[DFT-r2SCAN] LuLaCaO₂F₄ in P3m1: enthalpy of formation = -4.14 eV per atom